Calculated properties

At the r2SCAN level, intermetallic Ta3W2Fe in P4/mmm shows a N(EF) of 0.51 per eV per atom.
At the r2SCAN level, Ti4W2Ge5 in Ibam shows a N(EF) of 0.49 per eV per atom.
According to r2SCAN, intermetallic Sr2Au7Bi in P-4m2 has a N(EF) of 0.31 per eV per atom.
At the r2SCAN level, Ca6Ag5Al in Immm shows a N(EF) of 0.64 per eV per atom.
According to r2SCAN, intermetallic AgAuZn6 in R-3 has a N(EF) of 0.23 per eV per atom.
According to r2SCAN, Zr6C3ON2 in C2/m has a N(EF) of 0.25 per eV per atom.
At the r2SCAN level, intermetallic Cr4PtGa17 in F-43m shows a N(EF) of 0.37 per eV per atom.
At the r2SCAN level, YGeSe in I4/mmm shows a N(EF) of 0.33 per eV per atom.
According to r2SCAN, Ti6RhSb2 (titanium rhodium antimonide) in P-62m has a N(EF) of 0.73 per eV per atom.
At the r2SCAN level, Sr2YPdO6 (strontium yttrium palladium oxide) in P21/c shows a N(EF) of 0.53 per eV per atom.
According to r2SCAN, Sr2PdPt3Ge4 (strontium palladium platinum germanide) in P-4m2 has a N(EF) of 0.43 per eV per atom.
At the r2SCAN level, CuPt4S8 (copper platinum sulfide) in R-3m shows a N(EF) of 0.18 per eV per atom.
According to r2SCAN, Sc3Ir2PdAl3 in P-62m has a N(EF) of 0.60 per eV per atom.
At the r2SCAN level, Y3Ni2Si3 (yttrium nickel silicide) in Cmcm shows a N(EF) of 0.31 per eV per atom.
According to r2SCAN, Sr8Ir2In in C2/m has a N(EF) of 0.74 per eV per atom.
According to r2SCAN, intermetallic Y3MgAu2 in P4/mmm has a N(EF) of 0.67 per eV per atom.